Simulation summary

Q: What does DFT-PBEsol give for ordered Na0.5Li0.5H (P4/mmm)?
A: The hole mass (harmonic mean over directions) is 0.673 m_e, the shear modulus (Hill average) is 27.73 GPa, the Young's modulus (Hill average) is 63.58 GPa, the elastic constant C11 is 67.30 GPa and the elastic constant C12 is 9.16 GPa.

Q: What does DFT-PBEsol give for KYCd2Cl8 (Cm)?
A: The hole mass (harmonic mean over directions) is 3.687 m_e.

Measurements on CuAlS2 (I-42d) find a hole mass of 1.1 m_e (single crystal, heavy holes, topmost valence band V1, from exciton translation mass 1.0-1.3, exciton reflectivity analysis).
Q: What does rSCAN give for chalcopyrite CuAlS2 (I-42d)?
A: The hole mass (harmonic mean over directions) is 0.857 m_e.

Task: estimate the optB86b-vdW result for NaCuTaNbO6 (R3) (remark: doubtful).
Answer: hole mass (harmonic mean over directions) 3.532 m_e